## Ca<sub>2</sub>LaRh<sub>9</sub> (R-3m, no. 166)
r²SCAN results
ħω_p (intraband, unscreened): 3.44 eV
lowest unscreened intraband plasma energy over electric-field directions: 2.52 eV
position of the lowest plasmon resonance: 10.00 eV
quasi-static Q<sub>LSPR</sub> (−ε<sub>1</sub>/ε<sub>2</sub>) at 633 nm: 0.46
solar energy absorption of an opaque layer: 31 %
T<sub>vis</sub> of a 10 nm film: 17 %

## Pd2Sb (Cmc21)
r²SCAN results
ħω_p (intraband, unscreened): 3.15 eV
lowest unscreened intraband plasma energy over electric-field directions: 2.96 eV
position of the lowest plasmon resonance: 14.15 eV
quasi-static Q<sub>LSPR</sub> (−ε<sub>1</sub>/ε<sub>2</sub>) at 633 nm: 0.36
solar energy absorption of an opaque layer: 39 %
T<sub>vis</sub> of a 10 nm film: 27 %

## AgAu<sub>2</sub>Ga<sub>2</sub>Y (P-3m1, no. 164)
r²SCAN results
ħω_p (intraband, unscreened): 5.94 eV
lowest unscreened intraband plasma energy over electric-field directions: 5.39 eV
position of the lowest plasmon resonance: 12.60 eV
quasi-static Q<sub>LSPR</sub> (−ε<sub>1</sub>/ε<sub>2</sub>) at 633 nm: 0.78
solar energy absorption of an opaque layer: 33 %
T<sub>vis</sub> of a 10 nm film: 37 %

## Cu<sub>4</sub>Mg<sub>2</sub>Y (I4/mmm, no. 139)
r²SCAN results
ħω_p (intraband, unscreened): 5.65 eV
lowest unscreened intraband plasma energy over electric-field directions: 5.55 eV
position of the lowest plasmon resonance: 12.19 eV
quasi-static Q<sub>LSPR</sub> (−ε<sub>1</sub>/ε<sub>2</sub>) at 633 nm: 1.1
solar energy absorption of an opaque layer: 30 %
T<sub>vis</sub> of a 10 nm film: 35 %

## Fe<sub>4</sub>InTi<sub>5</sub> (P4/mmm, no. 123)
r²SCAN results
ħω_p (intraband, unscreened): 4.03 eV
lowest unscreened intraband plasma energy over electric-field directions: 3.03 eV
position of the lowest plasmon resonance: 14.68 eV
solar energy absorption of an opaque layer: 44 %
T<sub>vis</sub> of a 10 nm film: 23 %
spectral extent of optical hyperbolicity: 0.00 eV

## ordered Ba<sub>0.5</sub>Sr<sub>0.5</sub>Au<sub>2</sub> (P6/mmm, no. 191)
r²SCAN results
ħω_p (intraband, unscreened): 4.49 eV
lowest unscreened intraband plasma energy over electric-field directions: 3.21 eV
position of the lowest plasmon resonance: 7.47 eV
quasi-static Q<sub>LSPR</sub> (−ε<sub>1</sub>/ε<sub>2</sub>) at 633 nm: 0.06
solar energy absorption of an opaque layer: 50 %
T<sub>vis</sub> of a 10 nm film: 39 %

## Au<sub>2</sub>Cu<sub>2</sub>Sb (P4/mbm, no. 127)
r²SCAN results
ħω_p (intraband, unscreened): 6.08 eV
lowest unscreened intraband plasma energy over electric-field directions: 5.41 eV
position of the lowest plasmon resonance: 13.02 eV
quasi-static Q<sub>LSPR</sub> (−ε<sub>1</sub>/ε<sub>2</sub>) at 633 nm: 0.71
solar energy absorption of an opaque layer: 29 %
T<sub>vis</sub> of a 10 nm film: 21 %

## Ca<sub>2</sub>Ga<sub>3</sub>Ir<sub>4</sub>Zn (P-4m2, no. 115)
r²SCAN results
ħω_p (intraband, unscreened): 3.49 eV
lowest unscreened intraband plasma energy over electric-field directions: 2.43 eV
position of the lowest plasmon resonance: 14.08 eV
quasi-static Q<sub>LSPR</sub> (−ε<sub>1</sub>/ε<sub>2</sub>) at 633 nm: 0.17
solar energy absorption of an opaque layer: 40 %
T<sub>vis</sub> of a 10 nm film: 22 %